Computed values

Crystal & Symmetry & Method & Result \\
\hline
Au2 V1 & Immm & PBEsol & average DOS within approximately ±0.4 eV of the Fermi level 1.034 states/eV per atom; DOS spin polarization near E$_{F}$ 64.42 %; maximum local spin moment 1.496 μ_B \\
Ag2 In2 La1 & I4/mmm & TM & E$_{f}$ -0.30 eV atom⁻¹ \\